At the DFT (PBEsol) level, an Ag_{Pt} center (10-fold site) in monoclinic YScPt2 (space group P2_1/m) (1 in 16) shows a ΔE_sub of 1.8 eV. According to WC, a Sn_{Ga} center (next to 2 Al and 3 Ga) in tetragonal LaGa6Al (space group P4/mmm) (1 in 24) (remark: doubtful: it includes the strain energy of another functional's geometry) has a ΔE_sub of 0.5 eV. According to PET-OMat-S (machine-learned potential), a Zr_{La} center in double perovskite MgLa2GeO6 (1 in 6) has a ΔE_sub of 2.2 eV. At the r2SCAN+rVV10 level, Pt substituting for Rh in C15 LuRh2 (space group Fd-3m) (1 in 16) shows a ΔE_sub of -0.6 eV. According to r2SCAN meta-GGA, a C_{B} center (3-fold site) in orthorhombic TaMn2B4 (space group Immm) (1 in 20) (remark: doubtful) has a ΔE_sub of 2.2 eV. According to DFT (PBEsol), a Pb_{In} center (site 1 of 3) in orthorhombic In5GaSb6 (space group Pmm2) (1 in 20) (remark: doubtful) has a ΔE_sub of 0.7 eV. According to HSE06 hybrid DFT, Pt substituting for Ta in L12 TaRh3 (space group Pm-3m) (1 in 8) has a ΔE_sub of 3.8 eV. According to PET-OMat-S (machine-learned potential), Zr substituting for Gd in GdIr2 (space group Fd-3m) (1 in 8) has a ΔE_sub of 0.3 eV. According to mBEEF, a Sc_{Ca} center (4-fold site) in orthorhombic Ca4PdN2 (space group Cmcm) (1 in 16) (remark: doubtful: it includes the strain energy of another functional's geometry) has a ΔE_sub of -0.6 eV. According to r2SCAN meta-GGA, Ge substituting for Sb in Sc2SbO2 (space group I4/mmm) (1 in 5) has a ΔE_sub of 0.9 eV. At the optB88-vdW level, a P_{Sb} center (site 1 of 3) in orthorhombic Au5Sb3 (space group Pmm2) (1 in 12) (remark: doubtful: it includes the strain energy of another functional's geometry) shows a ΔE_sub of 0.1 eV. According to r2SCAN+rVV10, a Bi_{Sn} center in stannite Cu2CoSnSe4 (1 in 4) has a ΔE_sub of 0.9 eV.